Computed values

Cd$_{4}$BeTe$_{5}$ (No. 82) was studied in HSEsol, where its theoretical band gap E$_{g}$ equals 1.9 eV.
Pr$_{3}$Ni$_{4}$Ga$_{2}$ (No. 12) was studied in r2SCAN (remark: 4f levels left out), where its theoretical band gap E$_{g}$ equals 0.0 eV.